DFT results

Task: estimate the r2SCAN+rVV10 result for a surface Ru atom (bonded to 9 Ru, and to O of the adsorbate; level with the adsorbate-free surface's top heavy atom; one of 2 alike) beside intact adsorbed hexafluoroacetylacetone (enol) on uncovered (0001) face of ruthenium (coverage 0.99 per nm²).
Answer: shortest bond length Ru-Ru 2.60 Å, longest bond length Ru-Ru 2.75 Å and bond length Ru-O (to the adsorbate) 2.32 Å